| formula | symmetry | case | theory | remark | vacuum work function [eV] |
|---|---|---|---|---|---|
| ZrIrPdAl | F4̄3m | (110) facet, 4.5-Å-thick slab | DFT (PBEsol) | - | 3.96 |
| BaPd₂SnSb | P4/nmm | (100) facet, 7.0-Å-thick slab | MS-PBEl | - | 3.39 |
| La3Ag2Al4 | - | (001) film, about 8 Å thick (on the ordered crystal's own axes) | DFT (PBEsol) | - | 3.36 |
| TiCu₈ | I4/mmm | (100) facet, 7.7-Å-thick slab | r²SCAN+D3(BJ)-ATM | - | 4.63 |
| Ti₂NbRu₃ | - | (110) slab, ≈9-Å-thick layer, film plane {110} in the underlying cubic frame, outermost Ru exchanged for Ir | hybrid DFT (HSE06) | - | 4.64 |
| HfTiNbN₃ | P3m1 | (112̄0) facet, 4.6-Å-thick slab | DFT (PBEsol) | - | 3.62 |
| Pd₂In | Pnma | (010) facet, 4.2-Å-thick slab | MS-B86bl | doubtful: the cells may differ in a second way, such as a distortion that only some of them made, so their differences needn't come from the stated change | 4.35 |
| Nb₂CSe₂ | - | N on the C site (N(C)) in a sheet, 1 in every 9 substituted | r²SCAN+SOC | - | 5.15 |
| Ru₄CuAl₅ | - | (110) slab, ≈9-Å-thick layer, film plane {310} in the underlying cubic frame, outermost Ru exchanged for Ir | DFT (LDA) | - | 4.73 |
| Ir₆Al₂B | Fm3̄m | (111) facet, 13.6-Å-thick slab | DFT (PBEsol) | - | 5.45 |
| Zr₂TiN | Immm | (010) facet, 4.1-Å-thick slab | r²SCAN+SOC | - | 3.16 |
| TaPt2 | I4/mmm | (001) surface, 12.6 Å film | DFT (PBEsol) | - | 5.46 |
| Y₆Rh₅Ga | Immm | (001) facet, 7.2-Å-thick slab | vdW-DF-C09 | - | 3.14 |
| β-H₂CoO₂ | - | 2D sheet, layer count 4 | r²SCAN+rVV10 | - | 1.85 |
| TaPd2 | I4/mmm | (001) surface, 8.4 Å film | optB88-vdW | - | 5.17 |
| Ti₂VGe₆ | C222 | (001) facet, 20.0-Å-thick slab | hybrid DFT (HSE06) | - | 3.95 |
| MoBiO₄ | Pnc2 | (010) facet, 8.1-Å-thick slab | DFT (PBEsol) | doubtful | 4.30 |
| LaZnAsN | R3m | (11-20) surface, 5.9 Å film | r²SCAN+SOC | - | 3.94 |
| V₁₀Mo | C2/m | (100) facet, 10.6-Å-thick slab | r²SCAN-L | - | 3.63 |
| Ta₄W₃Mo₄ | C2/m | (100) facet, 14.3-Å-thick slab | hybrid DFT (HSE06) | - | 3.83 |
| Au₂Sn₃ | P6₃/mmc | (0001) facet, 19.7-Å-thick slab | hybrid DFT (HSE06) | - | 4.26 |
| Ti₈In | I4/mmm | (001) facet, 3.9-Å-thick slab | DFT (r2SCAN) | - | 3.71 |
| In₃Sb₂ | P3̄m1 | (101̄0) facet, 8.5-Å-thick slab | DFT (PBEsol) | - | 4.27 |
| Y3MnAl3Ge2 | P-62m | (10-10) surface, 6.0 Å film | MS0 | not the ground state | 3.11 |